Q: What does rev-vdW-DF2 give for the reaction Ru(hfac)(CO)2* → Ru(hfac)(CO)* + CO* on Ru(0001) (hfac: hexafluoroacetylacetonate)?
A: The Ru-C distance in the transition state (breaking bond) is 2.88 Å, the magnitude of the transition state's imaginary frequency (rigid slab) is 61 cm-1, the net Bader charge on the adsorbate in the transition state is -1.31 e and the zero-point correction to the forward barrier is -0.01 eV.